{"formula": "Ca2Mg10Al3Ga", "sg": "C2", "xc": "PET-OMat-S (machine-learned potential)", "remark": "doubtful: the cell and its end members may not have kept one structure", "mixing energy relative to CaMg₅Ga₂ and CaMg₅Al₂ in the Immm structure [meV/atom]": 9.395}